Simulation summary

Compound  System  Functional  Remark  Result
the product complex of the gas-phase protolysis GaF2I + HI → GaFI2 + HF  singlet  ωB97X-D3(BJ)  -  ΔS with respect to the free reactants at 298 K and 1 bar -120.2 J/(mol K); q_Hirshfeld (first reactant fragment) -0.10 e
non-crystalline In-Ga oxide of metal composition In:Ga = 1:1  In atom (bonded to 6 O at 2.03 to 2.60 Å), no defects, quench #5  LAK on r²SCAN geometries  such values missed their lab check, which had only other elements; a learned potential made the glass  QCC C_Q for In-115 273 MHz